Simulation summary

With r2SCAN meta-GGA, we obtain for La(OH)2F in P21/m a d_NN(O–H) of 0.96 Å and a d_NN(La–F) of 2.48 Å.